Task: estimate the HISS result for the (100) surface of Ti3Pt2NiSi3 (space group Imm2) (8.1 Å film).
Answer: calculated E_g 0.34 eV

Q: What does r2SCAN+D3(BJ) give for W2MoSe2S2Te2 (space group Cm)?
A: The calculated E_g is 0.90 eV.

Task: estimate the DFT-r2SCAN result for ordered PtI0.75Br2.25 (space group P1).
Answer: calculated E_g 0.88 eV

Task: estimate the DFT-HSE06 result for the Ta9Nb2 (001) surface (space group C2/m) (10.9 Å film).
Answer: calculated E_g 0.00 eV

Q: What does DFT-PBEsol give for the Mn3N2 (0001) surface (space group R-3c) (9.1 Å film)?
A: The calculated E_g is 0.00 eV.

Q: What does HSE06+D3(BJ) give for LuOBiS2 (space group P4/nmm)?
A: The calculated E_g is 1.25 eV.

Task: estimate the DFT-HSE06 result for the MgCoAs (110) surface (space group Pnma) (5.0 Å film).
Answer: calculated E_g 0.00 eV

Q: What does HSEsol give for a sheet of Sn2HfSiO6 (space group R3) (2 layers)?
A: The calculated E_g is 3.17 eV.

Task: estimate the HISS result for AgSnMnTe3 (space group P21/m).
Answer: calculated E_g 0.00 eV

Task: estimate the HSE12s result for La3Pt3InSn2 (space group Amm2).
Answer: calculated E_g 0.00 eV

Task: estimate the DFT-HSE06 result for Ti4Ge2AlPb (space group P2/m).
Answer: calculated E_g 0.00 eV

Q: What does DFT-HSE06 give for the Mg4CuZn (100) surface (space group I422) (6.5 Å film)?
A: The calculated E_g is 0.00 eV.